First-principles data

## diamond cubic Si (Fd-3m), Pt on Si's site next to interstitial H, charge 0, spin 1/2, about Cs symmetry, nucleus: Pt with 1 H at 1.62 Å and 4 Si at 2.37 to 2.38 Å, part of the defect and with the most spin
HSE results
remark: transition-metal guests' couplings missed their lab check; the orbital term is left out, and may be large
axial ¹⁹⁵Pt hyperfine coupling b (A∥ = a + 2b): 270 MHz

## amorphous Ga-Zn oxide (Ga:Zn = 2:1), O atom (neighbours Ga at 1.81 Å (which has 4 O), Ga at 1.87 Å (5 O), Zn at 2.13 Å (4 O); 2.39 Å from the defect) at interstitial H (charge 0; as H on metal; nearest metals Zn at 1.8 Å, Zn at 1.9 Å, Zn at 2.8 Å, Zn at 3.1 Å and Ga at 3.3 Å)
HSE06 on r2SCAN geometries results
remark: a learned potential made the glass; this form is never the stable one in HSE06
isotropic ¹⁷O hyperfine coupling: -35.9 MHz
principal ¹⁷O hyperfine value (smallest in size): -26.4 MHz
principal ¹⁷O hyperfine value (middle in size): -26.4 MHz
principal ¹⁷O hyperfine value (largest in size): -54.9 MHz